First-principles data

amorphous SiO₂ surface with an OH density of 4.1 nm⁻², reaction O-H* + MoOF4 → O-MoOF3* + HF at a full inhibitor layer of acetic acid (bound by AcOH + OH* → C2H3O2* + H2O; 3.4 per nm²), 1.45 nm² surface unit cell, gas-phase pressure of 10 Pa by transition-state theory on rev-vdW-DF2//r2SCAN+rVV10 (remark: not checked against measurements; one patch of a glass that a learned potential made; the slab has a lower form; with estimated vibrations) -> log10 of the net rate per site in s⁻¹, ignoring competing reactions (250 °C) -9.8, log10 of the net rate per site in s⁻¹, ignoring competing reactions (400 °C) -7.8, log10 of the net rate per site in s⁻¹, ignoring competing reactions (550 °C) -6.5